DFT results

At the PET-OMAD-S (machine-learned potential) level, Ba4Cu3Au (P-6m2) shows a maximum phonon frequency at Γ (simulation cell) of 161.9 cm^-1 and an excess enthalpy over a mechanical mixture of P63/mmc BaCu and P63/mmc BaAu of -12.88 meV/atom.

At the GGA-PBEsol level, ordered Sn0.4Si0.3Ge0.3 (Cm) shows a maximum phonon frequency at Γ (simulation cell) of 379.3 cm^-1 and an excess enthalpy over a mechanical mixture of C2/m Sn2Si3 and C2/m Sn2Ge3 of 8.073 meV/atom.

At the HSE06 level, La2YScO8 (Cm) shows a maximum phonon frequency at Γ (simulation cell) of 963.1 cm^-1 and an excess enthalpy over a mechanical mixture of Cm LaYO4 and Cm LaScO4 of 2.451 meV/atom.

At the PET-OMat-S (machine-learned potential) level, VFe3O6 (R3) (remark: not the ground state; doubtful: the result may have an error that comes from the set-up or the analysis) shows a maximum phonon frequency at Γ (simulation cell) of 617.9 cm^-1.

According to HSE06, Ba2PbV6O18 (C222) has a maximum phonon frequency at Γ (simulation cell) of 1033 cm^-1.

According to GGA-PBEsol, GaAlSe3 (Cc) (on the lattice of GaAlS3) has a maximum phonon frequency at Γ (simulation cell) of 426.8 cm^-1.

At the r²SCAN level, Ca2MgSe3 (Cc) shows a maximum phonon frequency at Γ (simulation cell) of 271.4 cm^-1 and an excess enthalpy over a mechanical mixture of F-43m MgSe and F-43m CaSe of 16.92 meV/atom.

At the r²SCAN level, LiCuSi4P6 (Cm) shows a maximum phonon frequency at Γ (simulation cell) of 529.1 cm^-1 and an excess enthalpy over a mechanical mixture of Imm2 CuSi2P3 and Imm2 LiSi2P3 of 5.676 meV/atom.

At the BEEF-vdW level, ordered Cd0.5Hg0.5Se0.25S0.25Te0.5 (Pm) shows a maximum phonon frequency at Γ (simulation cell) of 225.5 cm^-1 and an excess enthalpy over a mechanical mixture of Pm CdHgSeTe and Pm CdHgSTe of 4.682 meV/atom.

According to r2SCAN+D3(BJ)-ATM, BaSrLaNbO6 (Cm) has a maximum phonon frequency at Γ (simulation cell) of 763.9 cm^-1.

At the HSE06 level, SrCa2Cd3O6 (C2/m) shows a maximum phonon frequency at Γ (simulation cell) of 479.0 cm^-1 and an excess enthalpy over a mechanical mixture of C2/m SrCa5O6 and C2/m SrCd5O6 of -11.17 meV/atom.

According to HSE06, AlB2-type LuB2 (remark: doubtful) has a maximum phonon frequency at Γ (simulation cell) of 743.8 cm^-1.

At the r²SCAN level, AgCuCdGeSe3S (P1) shows a maximum phonon frequency at Γ (simulation cell) of 340.3 cm^-1 and an excess enthalpy over a mechanical mixture of I-4 AgCuCdGeSe4 and I-4 AgCuCdGeS4 of 2.013 meV/atom.

According to HSE06, ordered BeSn0.5Ge0.5PAs (C2) has a maximum phonon frequency at Γ (simulation cell) of 580.9 cm^-1 and an excess enthalpy over a mechanical mixture of I212121 BeSnPAs and I212121 BeGePAs of 10.94 meV/atom.

According to SevenNet-0 (machine-learned potential), BeAu2GeO4 (I-4) has a maximum phonon frequency at Γ (simulation cell) of 773.1 cm^-1.

According to r2SCAN+rVV10, SnClI (C2/m) has a maximum phonon frequency at Γ (simulation cell) of 217.9 cm^-1.

According to GGA-PBEsol, CdMg2S3 (Cc) has a maximum phonon frequency at Γ (simulation cell) of 345.5 cm^-1.

According to rVV10, GeBr2 (P-3m1) has a maximum phonon frequency at Γ (simulation cell) of 183.0 cm^-1.

At the PET-MAD-S 1.6 (machine-learned potential) level, ordered Zr3.5Ti0.5CN (Imm2) shows a maximum phonon frequency at Γ (simulation cell) of 600.2 cm^-1 and an excess enthalpy over a mechanical mixture of Cmmm Zr4CN and Cmmm Ti4CN of 26.06 meV/atom.

At the PET-OMat-S (machine-learned potential) level, MnFeNiGa (Imm2) shows a maximum phonon frequency at Γ (simulation cell) of 281.0 cm^-1.

At the r2SCAN+D3(BJ) level, ordered HgBr0.75Cl0.75I0.5 (Fmm2) shows a maximum phonon frequency at Γ (simulation cell) of 228.7 cm^-1.

According to r²SCAN, Sr3As2O8 (R-3m) has a maximum phonon frequency at Γ (simulation cell) of 877.0 cm^-1.

At the r²SCAN level, K3BiF6 (R3) shows a maximum phonon frequency at Γ (simulation cell) of 429.1 cm^-1.

According to MACE-MPA-0 (machine-learned potential), tetragonal MnN (+2.4% (001) biaxial strain, out-of-plane dimension fixed) has a maximum phonon frequency at Γ (simulation cell) of 356.8 cm^-1, a total energy per atom referenced to zero strain of 8.239 meV/atom and an average in-plane stress (σ_xx + σ_yy)/2 (tensile > 0) of 6.200 GPa.